Computed values

interstitial hydrogen near the Al₂O₃/Ge(001) heterointerface, Al₂O₃ on the lower Ge(001) face, interface 2, 7.0 Å into the Ge, bonded to 2 Ge for q = +1, to 1 Ge for q = -1 by HISS (remark: one site in one model; shallow levels aren't counted) → stable charge with the Fermi level at the VBM of Ge 1 e, stable charge with the Fermi level at the CBM of Ge -1 e